Calculated properties

Al5GaAsP5 in R3; GFN1-xTB (tight binding); mixing enthalpy with respect to R3 Ga6AsP5 and R3 Al6AsP5 -25.37 meV per atom
Al2Ga4AsP5 in P1; B1WC (remark: doubtful: it includes the strain energy of another functional's geometry); mixing enthalpy with respect to R3 Ga6AsP5 and R3 Al6AsP5 1.948 meV per atom
Al4Ga2AsP5 in P1; DFT-HSE06 (remark: doubtful: it includes the strain energy of another functional's geometry); mixing enthalpy with respect to R3 Ga6AsP5 and R3 Al6AsP5 2.856 meV per atom